Calculated properties

compound & system & theory & result \\
\hline
clean GaAs(110) (ε∥ = +1.5%) & reaction PH3(g) → PH2* + H* (dissociative adsorption; PH2 goes to the Ga atom and H to the As atom) at two bonded surface atoms (bare Ga and bare As), 1.39 nm² cell & r2SCAN+rVV10 & R(P-Ga) in the transition-state geometry, new bond 2.37 Å; R(H-As) in the transition-state geometry, new bond 1.76 Å; transition-state interatomic distance of the P–H bond broken in the reaction 1.81 Å; lower bound on ν_imag at the transition state 872 cm-1 \\
clean GaN (10-10) facet & reaction PH3(g) → PH2* + H* (dissociative adsorption; PH2 goes to the Ga atom and H to the N atom) at two bonded surface atoms (bare Ga and bare N), 1.32 nm² cell & r2SCAN+rVV10 & R(P-Ga) in the transition-state geometry, new bond 2.40 Å; R(H-N) in the transition-state geometry, new bond 1.65 Å; transition-state interatomic distance of the P–H bond broken in the reaction 1.54 Å; lower bound on ν_imag at the transition state 1063 cm-1 \\